Calculated properties

Nb2SrBa3O9 (P-3m1), +3% (0001) biaxial strain by GGA-PBE → effective mass of electrons 0.83 m_e
Ag2HCl (R-3m) by GGA-PBEsol (remark: doubtful: the gap is so narrow that the bands may be inverted) → effective mass of electrons 0.06 m_e
YKF4 (R-3m) by optB86b-vdW → effective mass of electrons 0.56 m_e
Cd4HfSnO8 (P2/m), +1% biaxial strain in the (010) plane by GGA-PBE → effective mass of electrons 0.17 m_e